DFT results

| Formula | Space group | Case | Theory | Result |
|---|---|---|---|---|
| HfTi3VN5 | No. 160 | - | PBE | enthalpy of formation -1.6 eV/atom |
| CoAuIn4 | R-3m | +2.4% biaxial strain in the (10-10) plane, other dimensions held | PBE | DOS within ~0.2 eV of E_F 0.640 states/eV per atom; strain energy per atom 11.57 meV/atom; mean biaxial stress (tension positive) 3.263 GPa |